r²SCAN+rVV10 predicts that beta-scandium oxide hydroxide has an energy above the convex hull of competing phases of 8 meV per atom.